With r²SCAN+D3(BJ)+SOC, we obtain for Zr3NbGa2C2 in P3m1 (remark: doubtful: it includes the strain energy of another functional's geometry) a ΔEf of -0.81 eV atom⁻¹. Calculations on the (0 1 0) facet of YNbO₄ in P2/c (16.2 Å film) with PBEsol yield an ionization potential (IP) of 7.07 eV. Calculations on Lu₄Pd₃PtSi₄ in C2 with r²SCAN yield an average volume per atom of 19.2 Å³ per atom. With HSE06, we obtain for Tl substituting for In in Mg2La3In in C2/m (1 in 4) a mean density of states in a window of roughly ±0.4 eV centred on EF of 0.789 states/eV per atom.